With DD-PBE0 on HSE06 geometries, we obtain for a Sr-for-Hf substitution in monoclinic hafnium dioxide (charge -1, spin 1/2, about C1 symmetry, nucleus: Hf with 7 O at 2.04 to 2.21 Å, 3.09 Å from the atom with the most spin) (remark: this charge is never the stable one) a net spin on the atom (in its Voronoi cell) of -0.004 electrons. Calculations on a W-for-Si substitution in 3C-carborundum [F4̄3m, cubic] (3C polytype, charge +1, spin 1/2, about D2d symmetry, nucleus: W with 4 C at 1.99 Å, part of the defect and with the most spin) with PBEsol on HSE06 geometries (remark: not a gapped ground state in this method) yield a net spin on the atom (in its Voronoi cell) of 0.517 electrons.